{"formula": "As1 Sb1 Sc1 Y1", "sg": "R3m, rhombohedral", "xc": "HSE", "calculated energy gap [eV]": 0.0}
{"formula": "Al4 Co1 Rh1 Ru2", "sg": "R3m, rhombohedral", "case": "(11-20) facet, 4.2 Å film", "xc": "HSE", "calculated energy gap [eV]": 0.0}